Computed values

According to r²SCAN, α-hexacelsian (BaAl2Si2O8) has a net spin moment of 0.00 μB/atom.
At the PBE level, LaRhIn5 (P4/mmm) shows a net spin moment of 0.00 μB/atom.
According to r²SCAN+U, VOF2 (P4/nmm) has a net spin moment of 0.00 μB/atom.
According to HSEsol, RbTaSe3 (Cmc2_1) has a net spin moment of 0.00 μB/atom.
According to r²SCAN, FeCoNi2 (P4/mmm) has a net spin moment of 1.50 μB/atom.
At the PBE level, CaZr4S8 (F-43m) shows a net spin moment of 0.00 μB/atom.
At the r²SCAN+U level, FeAlF6 (Fm-3m) shows a net spin moment of 0.00 μB/atom.
At the r²SCAN+U level, Zn2NiAl3O8 (R3m) shows a net spin moment of 0.21 μB/atom.
According to r²SCAN, Ni3Bi2S2 (I213) has a net spin moment of 0.00 μB/atom.
At the r²SCAN level, CdMnS2 (Pna2_1) shows a net spin moment of 0.00 μB/atom.
At the r²SCANh level, K3Na(NO3)4 (R3) shows a net spin moment of 0.00 μB/atom.
According to r²SCAN, K2NaOsO6 (Imm2) has a net spin moment of 0.00 μB/atom.
According to r²SCANh, Ag2TaNbO6 (R3) has a net spin moment of 0.00 μB/atom.
According to PBE, goethite (FeO(OH)) (Pnma) has a net spin moment of 0.00 μB/atom.
According to r²SCAN, Ca2AlSi2 (P4/mbm) has a net spin moment of 0.00 μB/atom.
According to r²SCAN, NbCo3Rh6 (C2/m) has a net spin moment of 0.88 μB/atom.
According to r²SCAN, TmMgAg4 (F-43m) (remark: 4f moments left out) has a net spin moment of 0.00 μB/atom.
According to HSEsol, MgTe (P42/mnm) has a net spin moment of 0.00 μB/atom.
At the r²SCAN level, Sn (I4/mmm) shows a net spin moment of 0.00 μB/atom.
At the r²SCAN level, Zr5Sb3P (P6_3/mcm) shows a net spin moment of 0.00 μB/atom.
According to r²SCAN+rVV10, Ca3Al2P4 (C2/c) has a net spin moment of 0.00 μB/atom.
At the r²SCAN level, BaCuB2O5 (C2) (remark: the magnetic order is undecided) shows a net spin moment of 0.11 μB/atom.
According to r²SCAN, YSi (Pnma) has a net spin moment of 0.00 μB/atom.
At the r²SCAN+rVV10 level, In2BiPo2 (P-3m1) shows a net spin moment of 0.00 μB/atom.